Calculated properties

| Compound | Symmetry | System | Method | Remark | Calculated bandgap energy [eV] | experiment |
|---|---|---|---|---|---|---|
| rock-salt SrO | Fm-3m | +2.4% biaxial strain in the (110) plane | r²SCAN | - | 3.67 | unstrained SrO (Fm-3m): band gap = 5.8 eV |
| BaLu2O4 | Fd-3m | - | HSE06 | - | 4.44 | - |
| Ba3MoO6 | C2/m, #12 | - | SCAN+rVV10 | - | 2.34 | - |
| GeSi6C | R3m, #160 | +1.6% uniaxial strain along [1-100] | r²SCAN | - | 0.00 | - |
| Cu2CdPbS2Se2 | C2 | on the lattice of Cu2CdGeS2Se2 | r²SCAN | - | 0.00 | - |
| LiInP | P-3m1 | - | HSE12 | - | 1.17 | - |
| BaPdSnSi2 | I4mm, #107 | - | WC+SOC | - | 0.00 | - |
| Sc2HfVO | P4/mmm, #123 | - | HSE06 | not the ground state | 0.00 | - |